Calculated properties

Within GGA-PBEsol, the Ge(In) defect in InBi intermetallic (P4/nmm, no. 129) (6.25% Ge) is found to have a density of states within about 0.4 eV of the Fermi energy of 0.362 states/eV per atom.
Within HSEsol, the strontium cadmium arsenide SrCd₂As₂ (P3̄m1, no. 164) is found to have a computed minimum direct band gap of 0.933 eV.
The neutral v(In) defect in CInZr₂ MAX phase (32-atom cell) was studied in GGA-PBEsol, where its density of states within about 0.4 eV of the Fermi energy equals 0.424 states/eV per atom.
Within PBE+D3(BJ), a sheet of S₂Si (P4₂/nmc, no. 137) (2 layers) is found to have a cleaving energy of 0.32 J/m2.